Computed values

Formula	Case	Theory	Remark	⁶⁷Zn quadrupolar coupling constant C_Q [MHz]
amorphous InGaZnO4 of low density (4.75 g/cm³)	Zn atom (bonded to 4 O; 3.40 Å from the defect) at an O vacancy (charge 0; the missing O was bonded to 3 In; nearest metals In at 1.7 Å, In at 1.9 Å, In at 2.0 Å, Zn at 3.1 Å and Zn at 3.4 Å)	HSE06 on r2SCAN geometries	such values missed their lab check; a learned potential made the glass	-42.5